Computed values

According to r²SCAN with semicore states, the 24 Zn atoms in reduced-density amorphous InGaZnO₄ (ρ = 5.24 g cm⁻³) (defect-free, quenched sample 1) (remark: such values missed their lab check; a learned potential made the glass) has a mean absolute ⁶⁷Zn quadrupolar coupling constant C_Q over all sites of 27.0 MHz, a mean absolute ⁶⁷Zn quadrupolar coupling constant C_Q over the 3 sites coordinated by 3 O atoms of 51.5 MHz and a mean absolute ⁶⁷Zn quadrupolar coupling constant C_Q over the 19 sites coordinated by 4 O atoms of 23.9 MHz.